Simulation summary

At the GGA-PBEsol level, the lithium carbide LiC in Immm (biaxial ε∥ = +1.6%, (001) plane) shows a longest distance from C to its first shell of neighbours of 1.261 Å and a strain normal to the (001) plane of -0.519 %.